First-principles data

## trigonal cobalt thorium iodide (CoThI6) [P-31c]
r²SCAN+U results
remark: the magnetic order is undecided
net spin moment: 0.00 μB/atom

## tetragonal Hf2CuAuGa2 intermetallic [P-4m2]
PBE results
net spin moment: 0.00 μB/atom